Simulation summary

As migration by the vacancy mechanism in 3C-SiC (space group F-43m) (path: the lowest for long-range travel, on Si's site, paired with a vacancy of Si, charge 0) was studied in DFT (PBEsol) (remark: a rival form or path lies close; not checked against measurements), where its lowest principal value of the saddle's elastic dipole less the ground state's orientation average (positive if it expands the crystal) equals -3.3 eV, its middle principal value of the saddle's elastic dipole less the ground state's orientation average (positive if it expands the crystal) equals 15.6 eV and its highest principal value of the saddle's elastic dipole less the ground state's orientation average (positive if it expands the crystal) equals 24.0 eV.